[r2SCAN] Al2Ga3N3As2 [C2]: electron effective mass = 0.15 m_0